Calculated properties

SrCaGe2TeS3 in #6 by GGA-PBEsol → mean electron effective mass 0.61 m_e
AuSbF6 in #148 by TASK → mean electron effective mass 0.68 m_e
Be2MgCdSe4 in #82 by r²SCAN → mean electron effective mass 0.22 m_e
Ba5AsP7 in #8 by DFT-LDA → mean electron effective mass 0.39 m_e
Ca3Li2Zn2P4 in #164 by r2SCAN+SOC → mean electron effective mass 0.20 m_e
wolframite-type gallium niobate by AM05 → mean electron effective mass 1.08 m_e
Cu2CdGeSe2Te2 in #5 by HSE → mean electron effective mass 0.09 m_e
Na4BaP2 in #166 by optB88-vdW → mean electron effective mass 0.14 m_e
Sc2InYN4 in #10 by MN15-L → mean electron effective mass 0.31 m_e
AgInSiSe4 in #82 by HSE → mean electron effective mass 0.20 m_e
AlIn2GaTe2SeS in Cm by OFR2 → mean electron effective mass 0.37 m_e
Ba2Mg2As2O in #194 by r²SCAN → mean electron effective mass 0.35 m_e
CsLi2Sb in #59 by GGA-PBEsol → mean electron effective mass 0.24 m_e
ordered InP0.75As0.25 in #156 by r²SCAN → mean electron effective mass 0.06 m_e
LiTiPtTl in #216 by MS-B86bl → mean electron effective mass 2.96 m_e
CaCuTeF in #129 by GGA-PBEsol → mean electron effective mass 0.24 m_e
Na2ZnGeTe4 in I-4 by HSE → mean electron effective mass 1.05 m_e
Ca4BiTeSBr in I-4m2 by r²SCAN (remark: doubtful) → mean electron effective mass 0.40 m_e
KLi2P in #160 by PBEsol+SOC → mean electron effective mass 0.20 m_e
CaAgSCl in #160 by rVV10 → mean electron effective mass 0.33 m_e
Y2GeMoO8 in #82 by r2SCAN+D3(BJ) → mean electron effective mass 2.80 m_e
Ca4AsS2Cl in #139 by vdW-DF (remark: doubtful) → mean electron effective mass 0.47 m_e
LuGeTe3 in #162 by LDA+U → mean electron effective mass 0.33 m_e
Al3PAsSb in #8 by DFT-LDA (remark: doubtful) → mean electron effective mass 0.33 m_e
Mg5ZnSSe2Te3 in Pm by r2SCAN-L → mean electron effective mass 0.22 m_e
TlZnInI2Br4 in #5 by r²SCAN → mean electron effective mass 0.92 m_e
Cs2CdS2 in #72 by r²SCAN → mean electron effective mass 0.31 m_e
Sc2MnNbO7 in #8 by HISS (remark: doubtful) → mean electron effective mass 5.76 m_e
RbCl2F in P4/mmm by vdW-DF-C09 → mean electron effective mass 0.46 m_e
HfPb2GeO8 in #35 by r²SCAN → mean electron effective mass 0.22 m_e
Al3GaTe2SeS in #8 by DFT-LDA → mean electron effective mass 0.32 m_e
SrZnNBr in #166 by GGA-PBEsol → mean electron effective mass 0.18 m_e